orthorhombic InGaN$_2$ (010) [wurtzite (10-10)]/silica (110) (I$\bar{4}$2d) by r2SCAN+rVV10 with HSE06 band edges -> hole barrier from InGaN$_2$ into SiO$_2$ 2.75 eV, electron barrier from SiO$_2$ into InGaN$_2$ -3.49 eV
R-3m AgScO2(0001) on P-4m2 InGaP2(112) [zincblende (110)] by r2SCAN+rVV10 -> work of separation per unit area 1.49 J/m², minimum interfacial distance 2.17 Å, interfacial dipole energy -1.46 eV
orthorhombic indium oxyfluoride (101)/half-Heusler TaRuSb (110) by r2SCAN+rVV10 with HSE06 band edges -> hole barrier from InOF into TaRuSb -2.99 eV, electron barrier from TaRuSb into InOF -1.10 eV
ZrOs/gallium antimonide (110) Schottky contact by r2SCAN with HSE06 band edges (remark: this method failed its lab check) -> E$_c$ − E$_F$ at the interface 0.10 eV, E$_F$ − E$_v$ at the interface 0.44 eV
orthorhombic LaOS (110) with an orthorhombic Sr$_2$PdO$_3$ (001) overlayer by r2SCAN+rVV10 -> work of separation per unit area 0.85 J/m², minimum interfacial distance 2.30 Å, interfacial dipole energy -0.79 eV
CuGa$_2$/aluminum phosphide (001) Schottky contact by r2SCAN meta-GGA -> interface energy 0.77 J/m²
a-ZrO$_2$ with a crystalline Al$_3$Tc metal gate, with 2 O/nm² at the interface by r2SCAN with HSE06 band edges (remark: a learned potential made the glass; doubtful) -> E$_F$ − E$_v$ at the interface 4.092 eV
a-LaO$_{1.29}$N$_{0.14}$ on an InGaAs$_2$ substrate by dielectric-dependent PBE0 (remark: a learned potential made the glass; this method failed its lab check) -> calculated E$_g$ (insulator) 3.918 eV
a-Hf$_{0.9}$Mg$_{0.1}$O$_{1.9}$ on a SiGe$_3$ substrate by r2SCAN with hybrid band edges (remark: a learned potential made the glass; this method failed its lab check) -> electron injection barrier 2.287 eV, hole injection barrier 2.888 eV
I-42d ZnGeAs2(110) on F-43m ZnSe(110) by HSE06 hybrid DFT (remark: not checked against measurements) -> hole barrier from ZnGeAs$_2$ into ZnSe 1.03 eV, electron barrier from ZnSe into ZnGeAs$_2$ -0.27 eV
junction between LaY$_{0.25}$Lu$_{0.75}$O$_3$ and barium stannate, (001) orientation, at the in-plane lattice constant of BaSnO$_3$ by a dielectric-dependent hybrid + SOC -> hole barrier from LaY0.25Lu0.75O3 into BaSnO3 0.829 eV, calculated bandgap of LaY0.25Lu0.75O3 6.626 eV, calculated bandgap of BaSnO$_3$ 3.031 eV
B3 beryllium telluride (110)/tetragonal AlGaAs$_2$ (112) [zincblende (110)], coincidence cell 2 by HSE06 hybrid DFT (remark: not checked against measurements) -> hole barrier from BeTe into AlGaAs$_2$ 0.04 eV, electron barrier from AlGaAs$_2$ into BeTe 0.65 eV